First-principles data

According to r2SCAN meta-GGA, the ScTi7O12 (111) surface [Pca21] has an E_surf of 0.98 J/m2.
At the r2SCAN meta-GGA level, the Cs4PrDy2BiSeS7 (11-1) surface [Cm] shows an E_surf of 0.31 J/m2.
At the r2SCAN meta-GGA level, the BaTiSi2O7 (201) surface [P4bm] (remark: perhaps lowered by a distortion) shows an E_surf of 1.21 J/m2.
At the r2SCAN meta-GGA level, the Zr8Ta3SbO26 (311) surface [P1] shows an E_surf of 1.15 J/m2.
According to r2SCAN meta-GGA, the (10-12) surface of ThCoSi [P63/mmc] has an E_surf of 1.36 J/m2.
According to r2SCAN meta-GGA, the LiBa2SrGaP2H2S (102) surface [Pmm2] (remark: may be polar) has an E_surf of 0.64 J/m2.
According to r2SCAN+U, the ZnNi(BO3)2 (10-17) surface [R-3] (non-spin-polarized) has an E_surf of 1.24 J/m2.
At the r2SCAN meta-GGA level, the Cs7Li4TlTa4O16 (010) surface [P1] shows an E_surf of 0.15 J/m2.
At the r2SCAN+rVV10 level, the Sn5P12S5 (10-2) surface [P21] shows an E_surf of 0.41 J/m2.
According to r2SCAN meta-GGA, the Pd3GeO8 (11-23) surface [R-3m] (remark: may be polar) has an E_surf of 1.51 J/m2.
According to r2SCAN+rVV10, the nitryl fluoride (120) surface [Aea2] has an E_surf of 0.05 J/m2.
According to r2SCAN+rVV10, the Zn2Sn2As3P (20-1) surface [C2] has an E_surf of 0.84 J/m2.